First-principles data

formula; space group; system; method; magnetic moment [μB/atom]
MgFePdPt; Pmmm; 1 + 1 superlattice; DFT (PBEsol); 0.87
WPt2Co intermetallic; Ama2; -; r²SCAN+rVV10; 0.36